DFT results

Au1 Rb1 Te1 (P6$_3$/mmc) | r2SCAN+rVV10 | reflectance (450 nm) 25 % | reflectance (550 nm) 23 % | reflectance (633 nm) 22 % | reflectance (650 nm) 22 %
Ga9 Rh2 Sr1 (P6/mmm) | DFT-r2SCAN | reflectance (450 nm) 64 % | reflectance (550 nm) 61 % | reflectance (633 nm) 65 % | reflectance (650 nm) 66 %
ordered Hf$_{2.5}$Zr$_{0.5}$Ru$_2$ (P4/mmm) | DFT-r2SCAN | reflectance (450 nm) 48 % | reflectance (550 nm) 52 % | reflectance (633 nm) 54 % | reflectance (650 nm) 54 %
KTl (P63/mmc) | DFT-r2SCAN | reflectance (450 nm) 43 % | reflectance (550 nm) 66 % | reflectance (633 nm) 65 % | reflectance (650 nm) 64 %
Ge4 Ni1 Ru1 (I4/mcm) | DFT-r2SCAN | reflectance (450 nm) 47 % | reflectance (550 nm) 44 % | reflectance (633 nm) 46 % | reflectance (650 nm) 47 %
Sc2ZnGa2 (P4/mbm) | DFT-r2SCAN | reflectance (450 nm) 51 % | reflectance (550 nm) 51 % | reflectance (633 nm) 53 % | reflectance (650 nm) 55 %
S6 Sb1 Ti2 (C2/m) | r2SCAN+rVV10 | reflectance (450 nm) 26 % | reflectance (550 nm) 28 % | reflectance (633 nm) 33 % | reflectance (650 nm) 34 %
LaAu (Pnma) | DFT-r2SCAN | reflectance (450 nm) 42 % | reflectance (550 nm) 59 % | reflectance (633 nm) 61 % | reflectance (650 nm) 61 %
LaZn2Al (Cmcm) | DFT-r2SCAN | reflectance (450 nm) 64 % | reflectance (550 nm) 62 % | reflectance (633 nm) 62 % | reflectance (650 nm) 62 %
Cu5 Pt1 Sc6 (Cmmm) | DFT-r2SCAN | reflectance (450 nm) 27 % | reflectance (550 nm) 40 % | reflectance (633 nm) 52 % | reflectance (650 nm) 54 %
trigonal SrGe$_2$ | DFT-r2SCAN | reflectance (450 nm) 47 % | reflectance (550 nm) 47 % | reflectance (633 nm) 47 % | reflectance (650 nm) 47 %
Sb3 Se1 Y4 (Cmmm) | r2SCAN+rVV10 | reflectance (450 nm) 36 % | reflectance (550 nm) 37 % | reflectance (633 nm) 34 % | reflectance (650 nm) 34 %
HfNiCu (Cmmm) | DFT-r2SCAN | reflectance (450 nm) 49 % | reflectance (550 nm) 45 % | reflectance (633 nm) 45 % | reflectance (650 nm) 45 %
Cu1 K1 S1 Te2 Zr1 (Cmcm) | r2SCAN+rVV10 | reflectance (450 nm) 31 % | reflectance (550 nm) 39 % | reflectance (633 nm) 38 % | reflectance (650 nm) 37 %
Ba1 Pd5 Sn3 (Cmcm) | DFT-r2SCAN | reflectance (450 nm) 50 % | reflectance (550 nm) 57 % | reflectance (633 nm) 59 % | reflectance (650 nm) 59 %
ScZr6Rh2 (C2/m) | DFT-r2SCAN | reflectance (450 nm) 53 % | reflectance (550 nm) 57 % | reflectance (633 nm) 59 % | reflectance (650 nm) 60 %
Ca2 N2 Ni1 Rh1 (Pmmm) | DFT-r2SCAN | reflectance (450 nm) 39 % | reflectance (550 nm) 41 % | reflectance (633 nm) 50 % | reflectance (650 nm) 51 %
Pd1 Sn1 Zr4 (P4/mcc) | DFT-r2SCAN | reflectance (450 nm) 46 % | reflectance (550 nm) 51 % | reflectance (633 nm) 57 % | reflectance (650 nm) 57 %
Au1 Mg3 Pd2 (P4/mmm) | DFT-r2SCAN | reflectance (450 nm) 66 % | reflectance (550 nm) 66 % | reflectance (633 nm) 75 % | reflectance (650 nm) 78 %
HfPt8 (I4/mmm) | DFT-r2SCAN | reflectance (450 nm) 53 % | reflectance (550 nm) 59 % | reflectance (633 nm) 63 % | reflectance (650 nm) 64 %
Co1 Ga1 Nb1 Ru1 (F$\bar{4}$3m) | DFT-r2SCAN | reflectance (450 nm) 56 % | reflectance (550 nm) 51 % | reflectance (633 nm) 47 % | reflectance (650 nm) 47 %
Ga11 Ti5 (P4mm) | DFT-r2SCAN | reflectance (450 nm) 55 % | reflectance (550 nm) 54 % | reflectance (633 nm) 55 % | reflectance (650 nm) 55 %
Ni2 Sb1 Sn1 Ti2 (I$\bar{4}$2d) | DFT-r2SCAN | reflectance (450 nm) 52 % | reflectance (550 nm) 51 % | reflectance (633 nm) 50 % | reflectance (650 nm) 50 %
La2 Mg1 Ni1 (P4/mmm) | DFT-r2SCAN | reflectance (450 nm) 51 % | reflectance (550 nm) 58 % | reflectance (633 nm) 59 % | reflectance (650 nm) 58 %
Co1 Nb1 Zr1 (Fddd) | DFT-r2SCAN | reflectance (450 nm) 57 % | reflectance (550 nm) 58 % | reflectance (633 nm) 60 % | reflectance (650 nm) 62 %
Al3 Fe4 Mn1 (P4/mmm) | DFT-r2SCAN | reflectance (450 nm) 51 % | reflectance (550 nm) 55 % | reflectance (633 nm) 56 % | reflectance (650 nm) 56 %
NiGeSe (P21/c) | DFT-r2SCAN | reflectance (450 nm) 56 % | reflectance (550 nm) 55 % | reflectance (633 nm) 55 % | reflectance (650 nm) 55 %
Y5RhPd2 (Pbam) | DFT-r2SCAN | reflectance (450 nm) 36 % | reflectance (550 nm) 51 % | reflectance (633 nm) 58 % | reflectance (650 nm) 58 %
Ag6 Ba1 In6 (Immm) | DFT-r2SCAN | reflectance (450 nm) 70 % | reflectance (550 nm) 73 % | reflectance (633 nm) 74 % | reflectance (650 nm) 74 %
TiTa2B4 (Immm) | DFT-r2SCAN | reflectance (450 nm) 46 % | reflectance (550 nm) 51 % | reflectance (633 nm) 52 % | reflectance (650 nm) 53 %
Ca1 In2 Zn1 (Cmcm) | DFT-r2SCAN | reflectance (450 nm) 67 % | reflectance (550 nm) 66 % | reflectance (633 nm) 65 % | reflectance (650 nm) 64 %
Mg3Cu2Ga3 (Cmcm) | DFT-r2SCAN | reflectance (450 nm) 69 % | reflectance (550 nm) 66 % | reflectance (633 nm) 70 % | reflectance (650 nm) 71 %